Crystal	Symmetry	Case	Theory	Remark	Result
In5GaNAs5	P1	neutral As vacancy (site 4 of 5), 24-atom cell	HSE06	doubtful	total spin magnetic moment of the cell 0.000 Bohr magnetons; highest spin magnetic moment among all atomic sites 0.000 Bohr magnetons
Sr2Zn3SnGe4	P-4m2	-	r2SCAN	-	density of states within about 0.4 eV of the Fermi energy 0.193 states/eV per atom
tetragonal CuAuLi8	I41/a, no. 88	-	HSEsol+SOC	-	density of states within about 0.4 eV of the Fermi energy 0.313 states/eV per atom
hexagonal YZr3	P63/mmc, no. 194	(10-10) facet, 11.4 Å slab	r2SCAN	-	surface energy σ 1.40 J m-2
DyMoB4	Pbam	-	r2SCAN	-	net spin moment 0.83 μ_B/atom
orthorhombic NbWNi2Ge2	Pmn21, no. 31	-	SevenNet-0 (machine-learned potential)	-	atomic volume 14.1 Å³ per atom
Ru2Co2CuAl5	P4/mmm	(110) surface, 4.2 Å film	r2SCAN	doubtful	WF 4.69 eV
Mg2CuGaS4	I-42m	-	evGW0@r2SCAN	-	calculated maximum bandgap in the neighbourhood of the Fermi energy 2.863 eV; calculated energy gap between occupied and unoccupied states 2.863 eV